Simulation summary

Crystal  System  Theory  Remark  Surface stress along the cell's 5.23 Å edge (positive if tensile) [N/m]  Surface stress perpendicular to the cell's 5.23 Å edge (positive if tensile) [N/m]  Magnitude of the shear surface stress along the cell's 5.23 Å edge [N/m]
freestanding ZrO₂ membrane with (1̄01) faces and 8 cation layers, derived from the monoclinic P21/c polymorph  35 Å² surface cell, 3 NH₃ added to each of the top and bottom faces  r2SCAN+rVV10  not checked against measurements  -0.01  0.77  0.02